Computed values

crystal	space group	case	functional	result
half-Heusler TiPdSn	-	temperature: 300, doping: 20	r2SCAN with spin-orbit coupling	conductivity effective mass at an electron concentration of 10²⁰ cm⁻³ and 300 K 1.07 m_e; n-type PF_max (300 K, τ = 10 fs) 13.3 μW/(cm K²); maximum n-type power factor along the best axis at room temperature (τ = 10 fs) 13.3 μW/(cm K²); inertial (conductivity) effective mass at room temperature with 10²⁰ holes/cm³ 1.51 m_e; peak thermoelectric power factor (PF) for holes at room temperature with a constant relaxation time of 10 fs 16.3 μW/(cm K²); maximum p-type power factor along the best axis at room temperature (τ = 10 fs) 16.3 μW/(cm K²)
radium telluride (RaTe2)	C2/c	temperature: 300, doping: 20	DFT-r2SCAN	conductivity effective mass at an electron concentration of 10²⁰ cm⁻³ and 300 K 0.17 m_e; Fermi surface complexity factor at room temperature for an electron concentration of 10²⁰ cm⁻³ 51.7; maximum n-type power factor along the best axis at room temperature (τ = 10 fs) 203.0 μW/(cm K²); inertial (conductivity) effective mass at room temperature with 10²⁰ holes/cm³ 1.15 m_e; complexity factor (p-type, 10²⁰ carriers/cm³, 300 K) 3.5; maximum p-type power factor along the best axis at room temperature (τ = 10 fs) 31.7 μW/(cm K²)
LiCaBi intermetallic	P-62m	temperature: 300, doping: 20	DFT-r2SCAN	conductivity effective mass at an electron concentration of 10²⁰ cm⁻³ and 300 K 0.33 m_e; Fermi surface complexity factor at room temperature for an electron concentration of 10²⁰ cm⁻³ 1.8; maximum n-type power factor along the best axis at room temperature (τ = 10 fs) 9.7 μW/(cm K²); inertial (conductivity) effective mass at room temperature with 10²⁰ holes/cm³ 0.43 m_e; complexity factor (p-type, 10²⁰ carriers/cm³, 300 K) 1.4; maximum p-type power factor along the best axis at room temperature (τ = 10 fs) 3.9 μW/(cm K²)